Task: estimate the DFT (r2SCAN) result for ErPdSn(101) surface (space group Pnma, no. 62) (Er2PdSn termination above PdSn).
Answer: tensile surface stress τ averaged over in-plane directions 0.5 N/m

Task: estimate the r2SCAN+rVV10 result for Ag3SbTe4(021) surface (space group C2/m, no. 12) (Te termination above Ag3SbTe2).
Answer: tensile surface stress τ averaged over in-plane directions 0.5 N/m

Q: What does DFT (r2SCAN) give for ditantalum boride(100) surface (space group I4/mcm, no. 140) (Ta termination above B)?
A: The tensile surface stress τ averaged over in-plane directions is 2.7 N/m.

Q: What does DFT (r2SCAN) give for CuZr3(110) surface (space group P4/mmm, no. 123) (CuZr3 termination above CuZr3)?
A: The tensile surface stress τ averaged over in-plane directions is 1.8 N/m.

Q: What does DFT (r2SCAN) give for the (111) surface of MnSnSb (space group Fmmm) (ending in Sb over Mn)?
A: The tensile surface stress τ averaged over in-plane directions is 1.4 N/m.

Q: What does DFT (r2SCAN) give for CoFe7(11-20) surface (space group R-3m, no. 166) (CoFe7 termination above CoFe7)?
A: The tensile surface stress τ averaged over in-plane directions is 2.0 N/m.

Task: estimate the DFT (r2SCAN) result for the (0001) surface of BaNi9P5 (space group P63/mmc) (ending in half a plane of Ba over P).
Answer: tensile surface stress τ averaged over in-plane directions 0.4 N/m

Q: What does DFT (r2SCAN) give for HoRuSi(100) surface (space group Pnma, no. 62) (Ho termination above Ru)?
A: The tensile surface stress τ averaged over in-plane directions is 2.4 N/m.

Q: What does DFT (r2SCAN) give for BiIrO6Sr2(11-20) surface (space group R-3, no. 148) (O termination above O and O)?
A: The tensile surface stress τ averaged over in-plane directions is 0.4 N/m.

Q: What does DFT (r2SCAN) give for the (110) surface of Ca7Ni4Sn13 (space group P4/m) (ending in half a plane of Ca3Sn over Sn)?
A: The tensile surface stress τ averaged over in-plane directions is 0.9 N/m.

Q: What does DFT (r2SCAN) give for the (110) surface of FeSb2O6 (space group P42/mnm) (ending in 3 O over Fe2Sb4O6)?
A: The tensile surface stress τ averaged over in-plane directions is 1.2 N/m.

Q: What does DFT (r2SCAN) give for the (103) surface of YCo2B2 (space group I4/mmm) (ending in Co over B)?
A: The tensile surface stress τ averaged over in-plane directions is 1.5 N/m.

Q: What does DFT (r2SCAN) give for HfRh4SiZn2(001) surface (space group P4/mmm, no. 123) (a half layer of ZnSi termination above 2 Rh)?
A: The tensile surface stress τ averaged over in-plane directions is 1.3 N/m.

Q: What does DFT (r2SCAN) give for Ag5CaY4(101) surface (space group P4/mmm, no. 123) (YAg termination above YAg and CaAg)?
A: The tensile surface stress τ averaged over in-plane directions is 0.5 N/m.

Q: What does DFT (r2SCAN) give for GeRh2Sc(001) surface (space group I4/mmm, no. 139) (a half layer of ScGe termination above 2 Rh)?
A: The tensile surface stress τ averaged over in-plane directions is 1.1 N/m.

Task: estimate the DFT (r2SCAN) result for Al5CaCu2(103) surface (space group Immm, no. 71) (Cu termination above 2 Al).
Answer: tensile surface stress τ averaged over in-plane directions 1.2 N/m

Q: What does DFT (r2SCAN) give for InNY3(110) surface (space group Pm-3m, no. 221) (a half layer of Y termination above YInN)?
A: The tensile surface stress τ averaged over in-plane directions is 1.5 N/m.

Task: estimate the DFT (r2SCAN) result for N3Sc4(01-12) surface (space group R-3m, no. 166) (a half layer of Sc termination above a half layer of N, a half layer of Sc and N).
Answer: tensile surface stress τ averaged over in-plane directions -1.4 N/m

Q: What does DFT (r2SCAN) give for the (221) surface of Fe5Ni3 (space group Cmmm) (ending in FeNi over Fe3Ni)?
A: The tensile surface stress τ averaged over in-plane directions is 2.0 N/m.

Task: estimate the DFT (r2SCAN) result for Au2IrMg8(100) surface (space group C2/m, no. 12) (MgAu termination above Mg).
Answer: tensile surface stress τ averaged over in-plane directions 0.0 N/m

Task: estimate the DFT (r2SCAN) result for L21 Au2CeIn(100) surface (a half layer of Au termination above CeIn).
Answer: tensile surface stress τ averaged over in-plane directions 0.1 N/m

Task: estimate the DFT (r2SCAN) result for the (100) surface of Tb2Cu2In (space group P4/mbm) (ending in Tb over Cu).
Answer: tensile surface stress τ averaged over in-plane directions 0.8 N/m

Task: estimate the r2SCAN+rVV10 result for Bi10Se3(0001) surface (space group R-3m, no. 166) (Bi termination above Bi, Bi, Bi and Se).
Answer: tensile surface stress τ averaged over in-plane directions 0.9 N/m

Q: What does DFT (r2SCAN) give for C2Hf3N(001) surface (space group Immm, no. 71) (a half layer of HfN termination above HfC)?
A: The tensile surface stress τ averaged over in-plane directions is 0.8 N/m.